- Zr$_2$SnS$_2$Se$_4$ [P3m1, No. 156], uniaxially strained by +1.2% along [11-20]: LDA volume per atom 23.2 Å3/atom
- In$_2$Al$_2$SbAs$_3$ [P-4m2, No. 115]: BEEF-vdW volume per atom 28.3 Å3/atom
- Ti2MoAlN2 [Imm2], at 4 GPa: GGA-PBEsol volume per atom 11.6 Å3/atom
- InGa$_3$PSb$_3$ [P3m1, No. 156], uniaxially strained by -1% along [1-100]: HSE volume per atom 28.1 Å3/atom